Calculated properties

r2SCAN on HSE06 geometries predicts that a defect pair of a Co interstitial and Ge at a substitutional site in silicon (charge +1, spin 1, about C2v symmetry, nucleus: Si with 4 Si at 2.36 to 2.39 Å and 1 Co at 2.73 Å, 2.73 Å from the atom with the most spin) (remark: the isotropic part lacks core polarization) has a ²⁹Si isotropic hyperfine coupling constant of -6.82 MHz and a ²⁹Si dipolar hyperfine coupling T (A∥ = a$_{iso}$ + 2T) of 1.00 MHz.